Computed values

At the SCAN+rVV10 level, Cu$_{2}$VTe$_{3}$S (space group Cm) shows an E$_{form}$ of -0.3 eV atom⁻¹. At the DFT-PBEsol level, Ag$_{2}$GeTe$_{3}$ (space group Imm2) shows an E$_{form}$ of 0.0 eV atom⁻¹. At the optB88-vdW level, Ba$_{4}$Zn$_{2}$SbAsBi$_{2}$ (space group Cm) (remark: doubtful: it includes the strain energy of another functional's geometry) shows an E$_{form}$ of -0.9 eV atom⁻¹. At the r²SCAN+SOC level, Y$_{3}$CdAl$_{3}$Ge$_{2}$ (space group P-62m) shows an E$_{form}$ of -0.6 eV atom⁻¹. According to DFT-r2SCAN, SrY2O4 (space group Pnma) has an E$_{form}$ of -3.6 eV atom⁻¹. At the DFT-HSE06 level, NbV$_{5}$Ir$_{2}$ (space group P-4m2) shows an E$_{form}$ of -0.6 eV atom⁻¹. At the r²SCAN+rVV10 level, La$_{2}$CoSi (space group R3m) shows an E$_{form}$ of -0.4 eV atom⁻¹. At the DFT-HSE06 level, chromium(III) selenide (space group R-3c) shows an E$_{form}$ of -0.8 eV atom⁻¹. As measured, Cr2Se3 (γ) has a formation enthalpy of -246.7 kJ/mol (298 K). According to DFT-HSE06, TiWZn4 (space group F-43m) has an E$_{form}$ of 0.0 eV atom⁻¹. At the rVV10 level, Tl4O4ClFI2 (space group Fmm2) shows an E$_{form}$ of -0.8 eV atom⁻¹. At the DFT-PBEsol level, sodium zinc antimonide (space group P6$_{3}$mc) shows an E$_{form}$ of -0.3 eV atom⁻¹. At the DFT (LDA) level, RuCu$_{8}$ (space group I4/mmm) (remark: doubtful: it includes the strain energy of another functional's geometry) shows an E$_{form}$ of 0.2 eV atom⁻¹. According to optB88-vdW, InAl3As2Sb2 (space group R3m) has an E$_{form}$ of -0.3 eV atom⁻¹. According to DFT-HSE06, Sb2Te3 (space group P21/m) has an E$_{form}$ of -0.1 eV atom⁻¹. When Sb2Te3 (rhombohedral, R-3m) is measured, the formation enthalpy is -56.5 kJ/mol, or -0.117 eV/atom (298 K). At the DFT-PBEsol level, CdSnSe$_{2}$ (space group P4/mmm) shows an E$_{form}$ of -0.5 eV atom⁻¹. According to rev-vdW-DF2, ordered Sn$_{0.5}$Ge$_{0.2}$Si$_{0.3}$ (space group R3m) has an E$_{form}$ of 0.2 eV atom⁻¹. At the RPA@r²SCAN level, Ni$_{6}$InSb (space group P-6m2) shows an E$_{form}$ of -0.1 eV atom⁻¹. According to rVV10, PtTeSe$_{4}$ (space group C2/m) has an E$_{form}$ of -0.1 eV atom⁻¹. According to DFT-r2SCAN, MgVO$_{3}$ (space group Cmcm) has an E$_{form}$ of -2.8 eV atom⁻¹. At the DFT-PBEsol level, Li$_{2}$MgZnBi$_{2}$ (space group P-4m2) shows an E$_{form}$ of -0.3 eV atom⁻¹. At the vdW-DF-cx level, Ag$_{2}$Au$_{2}$Sn (space group Cm) (remark: doubtful: it includes the strain energy of another functional's geometry) shows an E$_{form}$ of -0.1 eV atom⁻¹. At the PET-OMAD-S (machine-learned potential) level, Cd$_{2}$Zn$_{4}$S$_{5}$Se (space group R3m) shows an E$_{form}$ of -0.7 eV atom⁻¹. According to AM05, Li$_{2}$Sr$_{2}$BrCl$_{5}$ (space group P1) has an E$_{form}$ of -2.4 eV atom⁻¹. According to rev-vdW-DF2, Pt$_{2}$AuCu (space group P4mm) has an E$_{form}$ of 0.0 eV atom⁻¹.